Calculated properties

an O vacancy near the interface of SiO2 on Si(001), 0.1 Å into the Si from interface 1, total charge 0, reaction: Si-Si + HCl → Si-Cl + H-Si | RPBE (remark: one path at one site in one model; not checked against measurements) | energy of the initial state relative to the neutral site alone and HCl in the gas 0.46 eV | energy of the transition state relative to the neutral site alone and HCl in the gas 1.63 eV | energy of the final state relative to the neutral site alone and HCl in the gas 1.10 eV